DFT results

formula  space group  case  method  remark  result
SrHfO<sub>3</sub> (strontium hafnium oxide)  Cmcm  erbium-on-strontium substitution (Er<sub>Sr</sub>) (8-fold site), 1/8 substitution  DFT-PBEsol  doubtful  total magnetization of the cell 2.259 μ_B; largest on-site spin moment 2.261 μ_B
Br<sub>2</sub>K<sub>2</sub>Na<sub>2</sub>O  I4/mmm  -  WC  -  cell volume per atom 27.8 Å^3/atom
YRh3B2  P6/mmm  Al substituting for B, 1 in 12  DFT-HSE06  doubtful: this method may have relaxed the cell to another structure than the given one  density of states within about 0.4 eV of the Fermi energy 0.246 states/eV per atom
Bi<sub>4</sub>SeY<sub>5</sub>  I4/m  (100) facet, 19.4 Å thick film  PET-OMAD-S (machine-learned potential)  -  surface energy per unit area 0.75 J/m^2
Mo<sub>2</sub>Se<sub>3</sub>Te  Imm2  -  r2SCAN+rVV10  -  lattice parameter a 3.364 Å; b 27.06 Å; c lattice constant 5.817 Å
Ti5Nb3C2N6  Pm  neutral Nb vacancy (next to 1 C and 5 N), 32-atom cell  TASK  -  density of states within about 0.4 eV of the Fermi energy 0.336 states/eV per atom
NiCuAl2  R3m  (11-20) surface, 8.2 Å film  EAM (force field)  -  surface energy per unit area 1.33 J/m^2
Bi<sub>2</sub>CaZn<sub>2</sub>  P-3m1  (10-11) facet, 10.4 Å thick film  r2SCAN+SOC  -  ionization energy 3.57 eV
NbTiZn<sub>4</sub>  F-43m  gallium-on-zinc substitution (Ga<sub>Zn</sub>), 1/16 substitution  optB88-vdW  -  density of states within about 0.4 eV of the Fermi energy 0.943 states/eV per atom
Ag<sub>2</sub>LaY  Fm-3m  (110) facet, 5.2 Å thick film  PET-MAD-S 1.6 (machine-learned potential)  -  surface energy per unit area 0.87 J/m^2
Rb2PdI6  No. 87  -  DFT-PBEsol  doubtful: it relaxed to a cell whose proportions differ from the given one's by over 8%  K<sub>0</sub> 14 GPa
Ca<sub>4</sub>CuNi  Pmn2<sub>1</sub>  -  DFT-r2SCAN  -  ρ 2.632 g/cc; mean NN distance 2.771 Å; lattice parameter a 4.074 Å; b 6.026 Å; c lattice constant 14.52 Å; Ni–neighbour distance averaged over the 2 closest atoms 2.415 Å
BrCl<sub>5</sub>Rb<sub>2</sub>V  I4mm  tantalum-on-vanadium substitution (Ta<sub>V</sub>), 1/4 substitution  SCAN+rVV10  -  density of states within about 0.4 eV of the Fermi energy 0.222 states/eV per atom; spin polarisation in the vicinity of the Fermi level 99.93 %; total magnetization of the cell 4 μ_B; largest on-site spin moment 1.440 μ_B
Al<sub>6</sub>AsSb<sub>5</sub>  C2  phosphorus-on-antimony substitution (P<sub>Sb</sub>) (site 2 of 3), 1/20 substitution  DFT (LDA)  doubtful: it includes the strain energy of another functional's geometry  energy of substitution -0.56 eV
TaW4  I4/m  (100) surface, 14.2 Å film  DFT-r2SCAN  -  density of states within about 0.2 eV of the Fermi energy 0.581 states/eV per atom
Pt<sub>2</sub>Se<sub>8</sub>SnTi  Cm  isolated sheet, 3-layer slab  HSE06+D3  -  mean NN distance 2.521 Å; vertical distance between the top and bottom atoms 15.53 Å; mean spacing of neighbouring layers 6.185 Å